Computed values

MgMnO<sub>4</sub>Pt [No. 74] (non-spin-polarized) was studied in PBE+U (remark: doubtful: it includes the strain energy of another functional's geometry), where its ΔE vs. FM start equals 3555 meV per Mn atom.
BaPt<sub>2</sub> [No. 227] was studied in DFT-PBE, where its isotropic Poisson ratio (VRH) equals 0.323, its longitudinal wave velocity of the polycrystalline aggregate equals 3.452 km s⁻¹, its transverse acoustic velocity v<sub>T</sub> in polycrystalline form equals 1.765 km s⁻¹ and its Θ<sub>D</sub> (elastic) equals 210.0 K.